Computed values

We ran r²SCAN+rVV10 on the reaction SiMe3(NMe2) → SiMe3* + NMe2* (opening one of the surface's Si-O bonds; SiMe3(NMe2) = (dimethylamino)trimethylsilane) on amorphous SiO2 with 4.1 Si-CH3 per nm² (1.45 nm² cell) (remark: an unconfirmed saddle; one patch of a glass that a learned potential made; the slab may have a lower form) and found that its Bader net atomic charge of the reacting O at the saddle point is -1.69 e and its Bader net atomic charge of the reacting N at the saddle point is -1.47 e.

When the gas-phase ion-pair formation e⁻ + Cu(OEt) → Cu⁻ + OEt⁺ (rearranged) + e⁻ is calculated with r²SCAN-D4//ωB97X-D3(BJ) (remark: not checked against measurements), the thermochemical threshold at 0 K is 7.68 eV.

When the initial uptake of RuO4 after the inhibitor 1-hexyne (100 Pa; a full layer wherever it stays) on bare Cu(111) versus methylated amorphous SiO2 (a model of SiOCH), with 2.8 Si-CH3 and 1.4 OH per nm² (precursor at 10 Pa) is calculated with transition-state theory on optB88-vdW//r²SCAN+rVV10 (no better than guessing on published processes) (remark: r2SCAN+rVV10 missed its lab check on sticking probabilities; first steps on ideal surfaces, not a film's selectivity; one patch of a glass that a learned potential made; the slab may have a lower form; this approach missed its lab check on selectivity; uptake on Cu(111) is rough; uptake on SiOCH may be too low), the log10[uptake rate on Cu(111) / uptake rate on SiOCH] at 150 °C is 12.0 and the log10[uptake rate on Cu(111) / uptake rate on SiOCH] at 250 °C is 4.2.

We ran rev-vdW-DF2 on CH2CH2CH2C adsorbed on Ir(111) (remark: this method missed its lab check) and found that its formation energy with CH4(g) and H2(g) as reference states is 2.20 eV.